Relaxed structures from a DFT study of the aqueous cleavage of the Si-N bond of Si(CH3)(NH2)2-NHSiH3 (a cluster model of SiCN) by H2PO4⁻; 3 further explicit waters

They can include metastable forms and fragments. Learned potentials proposed many of the starting structures.

The reactants' complex (1 C, 19 H, 3 N, 7 O, 1 P and 2 Si atoms, charge -1, singlet), relaxed in B3LYP-D4 in a continuum of water:
33
pbc="F F F"
C 0.635 2.586 1.928
Si -0.124 1.054 1.232
N -1.514 0.428 2.035
N -0.795 1.541 -0.404
N 1.015 -0.174 0.949
Si 2.741 -0.147 1.073
O 0.94 -0.651 -2.889
P -0.098 -1.513 -2.183
O -1.369 -0.724 -1.844
O 0.451 -2.299 -1.001
O -0.548 -2.694 -3.234
O -2.979 -1.321 0.249
O 1.414 1.874 -2.179
O -1.29 -3.556 0.653
H -0.132 3.37 2.031
H 1.434 2.971 1.273
H 1.062 2.393 2.924
H -2.245 1.094 2.293
H -1.328 -0.178 2.836
H -1.132 0.695 -0.947
H -0.037 1.934 -1.004
H 0.687 -0.984 0.392
H 3.403 0.476 -0.107
H 3.144 0.624 2.273
H 3.23 -1.543 1.186
H -1.562 2.223 -0.362
H 2.25 1.871 -1.69
H -2.44 -1.16 -0.569
H -2.542 -0.735 0.911
H -0.918 -2.334 -4.057
H 1.265 0.918 -2.439
H -2.004 -2.883 0.628
H -0.616 -3.157 0.044

The products' complex (1 C, 19 H, 3 N, 7 O, 1 P and 2 Si atoms, charge -1, singlet), relaxed in B3LYP-D4 in a continuum of water:
33
pbc="F F F"
C 2.513 0.147 -1.97
Si 1.361 0.128 -0.497
N 2.804 0.665 0.745
N -0.166 -0.361 -1.706
N -1.475 -1.797 1.104
Si -2.31 -3.109 0.331
O -1.124 3.36 0.21
P -0.872 1.923 0.619
O -0.669 1.727 2.12
O -1.919 0.94 0.067
O 0.544 1.525 -0.094
O -3.282 1.652 -2.12
O 1.143 -1.237 0.412
O 1.482 0.865 3.345
H 2.254 1.001 -2.619
H 2.378 -0.766 -2.573
H 3.577 0.232 -1.707
H 3.563 -0.023 0.775
H 3.227 1.559 0.483
H -0.194 -1.349 -1.97
H -0.149 0.18 -2.575
H 1.782 1.591 3.911
H -3.753 -3.227 0.682
H -1.642 -4.377 0.713
H -2.209 -2.905 -1.135
H -1.045 -0.11 -1.224
H 2.443 0.764 1.711
H -3.184 2.613 -2.196
H -2.767 1.415 -1.298
H 0.659 1.214 2.885
H 0.209 -1.544 0.597
H -1.782 -0.843 0.852
H -1.397 -1.855 2.121

An intermediate (1 C, 19 H, 3 N, 7 O, 1 P and 2 Si atoms, charge -1, singlet), relaxed in B3LYP-D4 in a continuum of water:
33
pbc="F F F"
C -2.501 1.209 -0.298
Si -0.744 0.622 -0.048
N 0.056 2.254 -0.87
N -1.383 -1.13 0.671
N 0.115 0.961 1.421
Si 0.151 0.235 2.989
O 1.4 -1.931 -0.231
P 0.95 -1.433 -1.606
O 0.144 -2.476 -2.379
O 2.083 -0.823 -2.426
O -0.086 -0.211 -1.334
O 2.895 1.4 -1.106
O 3.382 -0.555 0.899
O -2.428 -2.571 -1.709
H -2.572 2.292 -0.477
H -3.122 0.966 0.58
H -2.944 0.693 -1.166
H 1.082 2.134 -0.947
H -0.128 3.125 -0.364
H -1.932 -1.601 -0.07
H -1.973 -1.105 1.507
H 0.703 1.793 1.39
H 0.804 -1.101 2.996
H 0.91 1.139 3.886
H -1.218 0.038 3.538
H -0.586 -1.754 0.848
H -0.296 2.385 -1.822
H 3.118 0.951 -0.265
H 2.621 0.631 -1.676
H 3.235 -0.559 1.856
H 2.623 -1.084 0.511
H -1.47 -2.539 -2.003
H -2.89 -1.954 -2.295

An intermediate (1 C, 19 H, 3 N, 7 O, 1 P and 2 Si atoms, charge -1, singlet), relaxed in B3LYP-D4 in a continuum of water:
33
pbc="F F F"
C -1.35 -1.027 -2.389
Si -0.588 -0.985 -0.672
N 1.15 -0.765 -0.516
N -0.155 -3.038 -0.919
N -1.537 -1.462 0.71
Si -2.343 -0.371 1.774
O -0.938 0.707 -0.26
P -0.613 2.164 -0.744
O 0.693 2.166 -1.518
O -1.796 2.782 -1.435
O -0.42 2.979 0.631
O 3.075 2.457 -0.377
O 1.717 2.165 2.012
O 1.736 -0.594 2.17
H -0.625 -1.397 -3.133
H -2.214 -1.712 -2.409
H -1.697 -0.036 -2.715
H 1.459 0.17 -0.789
H 1.77 -1.45 -0.946
H 0.42 -3.214 -1.748
H 0.349 -3.438 -0.121
H -1.659 -2.448 0.928
H -3.395 0.465 1.14
H -3.036 -1.228 2.782
H -1.445 0.532 2.539
H -1.006 -3.594 -1.037
H 1.692 1.186 2.144
H 0.349 2.652 1.187
H 2.191 2.385 -0.837
H 3.386 3.356 -0.558
H 2.333 2.291 1.251
H 1.504 -0.722 1.198
H 0.992 -0.978 2.657

An intermediate (1 C, 19 H, 3 N, 7 O, 1 P and 2 Si atoms, charge -1, singlet), relaxed in B3LYP-D4 in a continuum of water:
33
pbc="F F F"
C -0.818 -1.017 1.208
Si 0.529 0.28 1.136
N 1.548 0.637 2.465
N -0.681 1.752 1.668
N 1.893 -1.06 0.469
Si 3.296 -0.362 -0.407
O 0.6 2.474 -2.386
P -0.176 1.429 -1.615
O -0.377 0.124 -2.398
O -1.496 1.948 -1.03
O 0.76 1.053 -0.338
O -3.654 0.576 -0.33
O -2.818 -1.053 -2.506
O 0.57 -2.274 -1.804
H -1.657 -0.716 1.853
H -1.22 -1.2 0.199
H -0.425 -1.974 1.585
H 1.323 1.332 3.171
H 2.375 0.102 2.715
H -1.288 1.543 2.464
H -0.18 2.618 1.887
H 2.186 -1.692 1.223
H 3.689 0.92 0.208
H 2.931 -0.205 -1.826
H 4.418 -1.324 -0.284
H -1.27 1.958 0.84
H 1.386 -1.657 -0.217
H -3.43 0.107 0.488
H -1.924 -0.623 -2.5
H -3.27 -0.605 -1.761
H -2.821 1.077 -0.572
H -0.209 -2.801 -1.576
H 0.208 -1.368 -2.029
